Computed values

Pb4SnS5 [Immm], (010) surface, 5.8 Å film | DFT-r2SCAN | electron affinity: 2.65 eV
GeS, As substituting for S in a sheet, 1 in 16 | DFT-HSE06 | electron affinity: 4.85 eV
Bi4Sb2Te9, isolated sheet | DFT-HSE06 | electron affinity: 4.36 eV
(010) NbVO5 surface [Cm, no. 8], 7.4 Å film | DFT-HSE06 | electron affinity: 4.66 eV
thortveitite-type In2Ge2O7 [C2/m], (110) surface, 15.7 Å film | DFT-PBEsol | electron affinity: 5.81 eV
MgZnTe2 [R3m], (11-20) surface, 4.4 Å film | DFT-PBEsol | electron affinity: 3.06 eV
alpha-tin monoxide [P4/nmm, no. 129], isolated sheet, 1 layer | r2SCAN+D3(BJ) | electron affinity: 2.37 eV [observed: SnO (P4/nmm): electron affinity = 3.8 eV (printed film about 4 nm thick, UPS)]
cadmium chloride, Br atom occupying a Cl lattice site in a sheet, 1 in 24 | DFT-HSE06 | electron affinity: 3.72 eV
(110) zinc blende mercury selenide surface [F-43m, no. 216], 6.6 Å film | TPSS | electron affinity: 4.60 eV
InTe [P63/mmc], sheet, 2 layers | DFT-r2SCAN | electron affinity: 3.96 eV
(11-20) sodium bismuth sulfide surface [R-3m, no. 166], 8.1 Å film | DFT-PBEsol | electron affinity: 2.99 eV
(010) tantalum pentoxide surface [Cmmm, no. 65], 19.7 Å film | DFT-r2SCAN | electron affinity: 4.59 eV [observed: Ta2O5 (phase not stated): electron affinity = 3.2 eV]